Calculated properties

monoclinic Ni2Fe3Mn (0 0 1) [C2/m], slab thickness = 10.4 Å
functional: DFT-r2SCAN
density of states within about 0.2 eV of the Fermi level: 0.753 states/eV per atom
spin polarisation near the Fermi level: -53.63 %
largest spin moment on one atom: 3.845 μB

Sc5IrPt4 [P4/mmm], (110) surface, 9.3 Å film
functional: DFT-PBEsol
density of states within about 0.2 eV of the Fermi level: 0.458 states/eV per atom

monoclinic Bi2SbGaTe6 [Pm]
functional: MS-B86bl
density of states within about 0.2 eV of the Fermi level: 0.091 states/eV per atom

tetragonal MnZr5Sb2 (1 0 1) [I4/mcm], slab thickness = 12.2 Å
functional: MS-PBEl
remark: doubtful
density of states within about 0.2 eV of the Fermi level: 0.892 states/eV per atom
spin polarisation near the Fermi level: 10.40 %
largest spin moment on one atom: 2.317 μB

YCo2Ga2 [I4/mmm], (100) surface, 4.0 Å film
functional: DFT-PBEsol
density of states within about 0.2 eV of the Fermi level: 1.018 states/eV per atom
spin polarisation near the Fermi level: -45.74 %
largest spin moment on one atom: 0.763 μB

MnFe3CoNi [P4mm], (110) surface, 3.5 Å film
functional: HSEsol
density of states within about 0.2 eV of the Fermi level: 0.292 states/eV per atom
largest spin moment on one atom: 4.097 μB

orthorhombic Mo3Ti (0 1 0) [Immm], slab thickness = 6.6 Å
functional: DFT-r2SCAN
density of states within about 0.2 eV of the Fermi level: 1.258 states/eV per atom

SnCuAuAg, (010) surface slab, thickness ≈ 9 Å, indices referred to the ordered cell, Pd substituted for the outermost Ag
functional: DFT-PBEsol
remark: doubtful
density of states within about 0.2 eV of the Fermi level: 0.391 states/eV per atom

tetragonal AgAuBaGe2 (1 0 0) [I-4m2], slab thickness = 9.1 Å
functional: r2SCAN+SOC
density of states within about 0.2 eV of the Fermi level: 0.422 states/eV per atom

Ca8Mg2In [Imm2], (100) surface, 8.2 Å film
functional: DFT-HSE06
density of states within about 0.2 eV of the Fermi level: 0.765 states/eV per atom

tetragonal Zn2Fe (1 1 0) [I4/mmm], slab thickness = 3.6 Å
functional: DFT-PBEsol
density of states within about 0.2 eV of the Fermi level: 0.425 states/eV per atom
largest spin moment on one atom: 2.448 μB

tetragonal CoNb2 [I4/mcm]
functional: r2SCAN+rVV10
density of states within about 0.2 eV of the Fermi level: 0.851 states/eV per atom

tetragonal InCuTiMg [P4mm]
functional: DFT-r2SCAN
density of states within about 0.2 eV of the Fermi level: 0.707 states/eV per atom
mean Fermi velocity: 2.990 10⁵ m/s

hexagonal Al3CoTa2 (10-10) [P6_3/mmc], slab thickness = 8.8 Å
functional: DFT-r2SCAN
density of states within about 0.2 eV of the Fermi level: 0.508 states/eV per atom

monoclinic ZrTe2 (1 0 0) [C2/m], slab thickness = 9.5 Å
functional: DFT-r2SCAN
density of states within about 0.2 eV of the Fermi level: 0.364 states/eV per atom

hexagonal ordered InP0.5As0.5 [P-6m2]
functional: r2SCAN+rVV10
density of states within about 0.2 eV of the Fermi level: 0.333 states/eV per atom
mean Fermi velocity: 6.872 10⁵ m/s